DFT results

* CaCo2SiSb (I4mm): DFT (PBEsol) (remark: without LO-TO splitting) highest phonon wavenumber at q = 0 (without LO–TO splitting) 395 cm-1
* LaCeIr2Ga6 (Amm2, No. 38): MACE-MPA-0 (machine-learned potential) (remark: without LO-TO splitting) highest phonon wavenumber at q = 0 (without LO–TO splitting) 239 cm-1